Nb₂GeC MAX phase / DFT (r2SCAN) / Nb-site Vzz: 0.02 ×10²¹ V/m² / Ge-site Vzz: -13.2 ×10²¹ V/m² / Ge quadrupolar asymmetry parameter ηQ: 0.00 / magnitude of CQ(Ge): 62.7 MHz / frequency of the uppermost Ge NQR line: 10.4 MHz / C-site Vzz: -0.03 ×10²¹ V/m²
Ti2Pd9Cu (space group P4/mmm) / DFT (r2SCAN) / Ti-site Vzz: -0.06 ×10²¹ V/m² / Ti quadrupolar asymmetry parameter ηQ: 0.00 / magnitude of CQ(Ti): 0.362 MHz / frequency of the uppermost Ti NQR line: 0.078 MHz / Cu-site Vzz: 0.84 ×10²¹ V/m² / Cu quadrupolar asymmetry parameter ηQ: 0.00
Sn₂AgKCl₆ (space group P1, no. 1) / r2SCAN+rVV10 / K-site Vzz: 1.28 ×10²¹ V/m² / K quadrupolar asymmetry parameter ηQ: 0.67 / magnitude of CQ(K): 1.87 MHz / frequency of the uppermost K NQR line: 1.00 MHz / Ag-site Vzz: 6.52 ×10²¹ V/m² / Ag quadrupolar asymmetry parameter ηQ: 0.23
Zn₂PdMg₃Y₃ (space group P6̄2m, no. 189) / DFT (r2SCAN) / Y-site Vzz: -2.96 ×10²¹ V/m² / Y quadrupolar asymmetry parameter ηQ: 0.81 / Mg-site Vzz: 0.28 ×10²¹ V/m² / Mg quadrupolar asymmetry parameter ηQ: 0.76 / magnitude of CQ(Mg): 1.36 MHz / frequency of the uppermost Mg NQR line: 0.374 MHz
Sc2FeGa3 (space group P-1) / DFT (r2SCAN) / Fe-site Vzz: 5.45 ×10²¹ V/m² / Fe quadrupolar asymmetry parameter ηQ: 0.06
Bi₂MgCa (space group I4/mmm, no. 139) / r2SCAN+rVV10 / Ca-site Vzz: 0.25 ×10²¹ V/m² / Ca quadrupolar asymmetry parameter ηQ: 0.00 / magnitude of CQ(Ca): 0.245 MHz / frequency of the uppermost Ca NQR line: 0.052 MHz / Mg-site Vzz: 0.11 ×10²¹ V/m² / Mg quadrupolar asymmetry parameter ηQ: 0.00
Sb2O5 (space group Pbam) / DFT (r2SCAN) / Sb-site Vzz: -12.6 ×10²¹ V/m² / Sb quadrupolar asymmetry parameter ηQ: 0.58 / magnitude of CQ(Sb): 166 MHz / frequency of the uppermost Sb NQR line: 47.0 MHz
Ba2Au3GaGe4 (space group P-4m2) / DFT (r2SCAN) / Ba-site Vzz: 3.88 ×10²¹ V/m² / Ba quadrupolar asymmetry parameter ηQ: 1 / magnitude of CQ(Ba): 22.2 MHz / frequency of the uppermost Ba NQR line: 12.8 MHz / Ga-site Vzz: -5.20 ×10²¹ V/m² / Ga quadrupolar asymmetry parameter ηQ: 0.00
RuP₃O₉ (space group P2₁/c, no. 14) / DFT (r2SCAN) / Ru-site Vzz: -20.3 ×10²¹ V/m² / Ru quadrupolar asymmetry parameter ηQ: 0.12 / magnitude of CQ(Ru): 226 MHz / frequency of the uppermost Ru NQR line: 67.6 MHz
CrGeOS (space group Cm, no. 8) / DFT (r2SCAN) / Cr-site Vzz: -2.10 ×10²¹ V/m² / Cr quadrupolar asymmetry parameter ηQ: 0.40 / magnitude of CQ(Cr): 7.62 MHz / frequency of the uppermost Cr NQR line: 3.91 MHz / Ge-site Vzz: -16.2 ×10²¹ V/m² / Ge quadrupolar asymmetry parameter ηQ: 0.59
CdCa₂N₂ (space group I4/mmm, no. 139) / DFT (r2SCAN) / Ca-site Vzz: 4.83 ×10²¹ V/m² / Ca quadrupolar asymmetry parameter ηQ: 0.00 / magnitude of CQ(Ca): 4.76 MHz / frequency of the uppermost Ca NQR line: 1.02 MHz / Cd-site Vzz: -38.7 ×10²¹ V/m² / Cd quadrupolar asymmetry parameter ηQ: 0.00
Fe₂La₂O₇ (space group Fd3̄m, no. 227) / r2SCAN+U / La-site Vzz: -19.7 ×10²¹ V/m² / La quadrupolar asymmetry parameter ηQ: 0.00 / magnitude of CQ(La): 98.2 MHz / frequency of the uppermost La NQR line: 21.0 MHz / Fe-site Vzz: 0.76 ×10²¹ V/m² / Fe quadrupolar asymmetry parameter ηQ: 0.00